Computed values

Q: What does PBE+D2 give for rhombohedral Al$_3$GaO$_6$ (R3) (+2% biaxial strain in the (0001) plane)?
A: The electron effective mass is 0.36 electron masses.

Task: estimate the MACE-MPA-0 (machine-learned potential) result for TlGaTeSe (Ama2).
Answer: volume 30.6 Å³ per atom